Simulation summary

When InAl₂As₃ [P3m1] (-1% biaxial strain in the (0001) plane) is calculated with GLLB-SC, the calculated smallest direct gap is 1.741 eV.
When Y2ScGaN4 [R-3m] (on the lattice of Y2ScInN4) is calculated with HSE06+D3(BJ)-ATM, the calculated smallest direct gap is 2.556 eV.
When SnGeN2 [Ima2] (+1.5% biaxial strain in the (001) plane) is calculated with HSE06@PBE, the calculated smallest direct gap is 2.104 eV.
Experiment gives unstrained GaN (hexagonal, P63mc) a band gap of 3.45 eV. We ran HSE06@PBE on wurtzite GaN [P63mc] (+0.5% uniaxial strain along [11-20]) and found that its calculated smallest direct gap is 2.887 eV.
We ran DFT (r2SCAN) on a 2D sheet of ordered W₀.₅Mo₀.₅O₃ (-1.5% biaxial strain in its plane) and found that its calculated smallest direct gap is 1.270 eV.
We ran B3PW91 on AlNbTe₄ [I222] (+6.75% shear strain between [010] and [001]) and found that its calculated smallest direct gap is 1.582 eV.
We ran PBE0 on ZnTlInO₄ [R3m] and found that its calculated smallest direct gap is 1.836 eV.
When SnSiO4 [C2] is calculated with PBEsol+D3(BJ), the calculated smallest direct gap is 2.906 eV.
When SnMgSTe [R3m] (-0.5% biaxial strain in the (0001) plane) is calculated with HSE06@PBE, the calculated smallest direct gap is 1.266 eV.
Measurements on unstrained CrO3 (Ama2) find an optical gap of 2.0 eV. We ran GW (G0W0 from PBEsol) on chromic anhydride (CrO₃) [Ama2] (+1.6% biaxial strain in the (010) plane) and found that its calculated smallest direct gap is 4.115 eV.
Experimentally, GaP (F-43m) has a smallest direct gap of 2.78 eV (zincblende, 300 K). We ran GW (G0W0 from LDA) on zinc-blende GaP [F-43m] and found that its calculated smallest direct gap is 2.312 eV.
We ran GLLB-SC on CaCu₂O₂ [I4₁/amd] and found that its calculated smallest direct gap is 3.179 eV.
When AlB₃N₄ [P6̄m2] is calculated with GW (G0W0 from PBE), the calculated smallest direct gap is 4.792 eV.
We ran DFT (LDA) on TiPBr [P3m1] and found that its calculated smallest direct gap is 1.159 eV.
When BC₂N [P222₁] (at 6 GPa) is calculated with HSE06@PBE, the calculated smallest direct gap is 3.382 eV.
When SnMgO₂ [Imma] is calculated with DFT (r2SCAN), the calculated smallest direct gap is 2.312 eV.